Calculations on C8H8N2Se (space group P21/c) with HSE06 yield a calculated energy band gap of 3.88 eV.
Calculations on FrTiVF₆ (space group Imma, no. 74) with r2SCAN+U yield a V-site V_zz of -2.28 ×10²¹ V/m², a vanadium electric field gradient (EFG) asymmetry parameter of 0.30, a magnitude of C_Q(V) of 2.86 MHz and a highest V NQR frequency of 0.607 MHz.